{"compound": "MnVAlB2", "space_group": "C2/m, #12", "method": "r²SCAN", "ρ_calc [g/cm3]": 5.430, "⟨dNN⟩ [Å]": 2.015, "a-axis lattice constant [Å]": 5.854, "b-axis lattice constant [Å]": 5.880, "length of lattice vector c [Å]": 5.686, "β angle of the conventional unit cell [°]": 105.1}
{"compound": "SnSi3Ge4", "space_group": "Amm2", "method": "PBE", "ρ_calc [g/cm3]": 5.374, "⟨dNN⟩ [Å]": 2.638, "a-axis lattice constant [Å]": 5.734, "b-axis lattice constant [Å]": 5.270, "length of lattice vector c [Å]": 10.09, "average distance between Sn and its 6 nearest neighbours [Å]": 2.848}
{"compound": "Cs4Sn3PbCl12", "space_group": "Im-3m, #229", "method": "PBEsol", "ρ_calc [g/cm3]": 3.715, "⟨dNN⟩ [Å]": 2.986, "a-axis lattice constant [Å]": 11.08, "average distance between Pb and its 6 nearest neighbours [Å]": 2.801, "average distance between Sn and its 6 nearest neighbours [Å]": 2.759}
{"compound": "CoNiTiSnO6", "space_group": "R3, #146", "method": "PBEsol", "ρ_calc [g/cm3]": 6.012, "⟨dNN⟩ [Å]": 1.964, "a-axis lattice constant [Å]": 5.144, "length of lattice vector c [Å]": 13.75, "average distance between Ni and its 6 nearest neighbours [Å]": 2.062, "average distance between Co and its 6 nearest neighbours [Å]": 2.071}
{"compound": "GaAl5PSb4As", "space_group": "Pm, #6", "method": "PBE", "ρ_calc [g/cm3]": 4.046, "⟨dNN⟩ [Å]": 2.546, "a-axis lattice constant [Å]": 7.377, "b-axis lattice constant [Å]": 4.257, "length of lattice vector c [Å]": 10.42, "β angle of the conventional unit cell [°]": 90.00}
{"compound": "YSc3AlInN6", "space_group": "Pmm2, #25", "method": "PBEsol", "ρ_calc [g/cm3]": 5.362, "⟨dNN⟩ [Å]": 2.221, "a-axis lattice constant [Å]": 3.194, "b-axis lattice constant [Å]": 4.576, "length of lattice vector c [Å]": 9.526, "average distance between In and its 6 nearest neighbours [Å]": 2.282}
{"compound": "rock-salt NiO", "method": "PBEsol", "ρ_calc [g/cm3]": 7.144, "⟨dNN⟩ [Å]": 2.055, "average distance between Ni and its 6 nearest neighbours [Å]": 2.055, "measured": "density 6.72 g/cm³ (fcc)"}
{"compound": "YOH", "space_group": "P4/nmm, #129", "method": "PBE", "ρ_calc [g/cm3]": 4.640, "⟨dNN⟩ [Å]": 2.280, "a-axis lattice constant [Å]": 7.549, "length of lattice vector c [Å]": 5.321, "average distance between Y and its 8 nearest neighbours [Å]": 2.316}
{"compound": "Rh2Co3CuNi2", "space_group": "Fmm2", "method": "PBE", "ρ_calc [g/cm3]": 9.703, "⟨dNN⟩ [Å]": 2.539, "a-axis lattice constant [Å]": 5.222, "b-axis lattice constant [Å]": 8.329, "length of lattice vector c [Å]": 8.870, "average distance between Co and its 12 nearest neighbours [Å]": 2.572}
{"compound": "ordered Sc0.5Al0.5HfZrN", "space_group": "P3m1, #156", "method": "PBEsol", "ρ_calc [g/cm3]": 7.968, "⟨dNN⟩ [Å]": 2.447, "a-axis lattice constant [Å]": 3.215, "length of lattice vector c [Å]": 14.89, "average distance between Hf and its 3 nearest neighbours [Å]": 2.230, "average distance between Zr and its 3 nearest neighbours [Å]": 2.256}
{"compound": "SnO2", "space_group": "P6222, #180", "method": "PBEsol", "ρ_calc [g/cm3]": 3.680, "⟨dNN⟩ [Å]": 1.934, "a-axis lattice constant [Å]": 5.980, "length of lattice vector c [Å]": 6.588, "average distance between Sn and its 4 nearest neighbours [Å]": 1.934, "measured": "SnO2 (tetragonal, P42/mnm): density 6950 kg/m³ (293 K)"}
{"compound": "MgCdZn4O6", "space_group": "Cm", "method": "PBE", "ρ_calc [g/cm3]": 5.262, "⟨dNN⟩ [Å]": 2.011, "a-axis lattice constant [Å]": 17.47, "b-axis lattice constant [Å]": 3.332, "length of lattice vector c [Å]": 5.360, "β angle of the conventional unit cell [°]": 90.30}